Task: estimate the DFT (r2SCAN) result for Li2IrAl (space group F-43m, No. 216).
Answer: volume 13.1 Å³/atom